DFT results

| formula | symmetry | method | result |
|---|---|---|---|
| Lu2Hf5N8 | I4/mmm | r2SCAN, from the optical spectrum | conduction-electron plasma energy 5.04 eV |
| (211) Ag3In8Ga surface | P422 | r2SCAN | specific surface energy 0.55 J/m² |